First-principles data

* CoPdB₂ [P2₁/c]: PBEsol minimum first-shell coordination distance d_min of B 1.726 Å, longest B–X distance (X = first-shell neighbor) 1.827 Å
* InB₃P₃As [Cm]: r2SCAN minimum first-shell coordination distance d_min of B 1.953 Å, longest B–X distance (X = first-shell neighbor) 2.290 Å
* C5H5BO4 [P21/c]: r2SCAN+D3(BJ) minimum first-shell coordination distance d_min of B 1.354 Å, longest B–X distance (X = first-shell neighbor) 1.363 Å
* ordered K₂Na₀.₅Li₀.₅BP₂ [Cm]: r2SCAN minimum first-shell coordination distance d_min of B 1.765 Å, longest B–X distance (X = first-shell neighbor) 1.769 Å